Simulation summary

Ti2VSi3 in Amm2, #38 was studied in AM05, where its density of states within about 0.2 eV of the Fermi energy equals 0.652 states/eV per atom.
Ti2TaFe in P4/mmm was studied in MS1, where its density of states within about 0.2 eV of the Fermi energy equals 0.757 states/eV per atom and its average Fermi velocity equals 3.640 10⁵ m/s.
Ge6O in P-31m, #162 was studied in PBEsol+U (remark: doubtful), where its density of states within about 0.2 eV of the Fermi energy equals 0.459 states/eV per atom.
Hf3Co4Al in R-3m, #166 was studied in v2-sregTM, where its density of states within about 0.2 eV of the Fermi energy equals 0.295 states/eV per atom, its spin polarization near E_F equals 91.93 % and its maximum local spin moment equals 1.098 μ_B.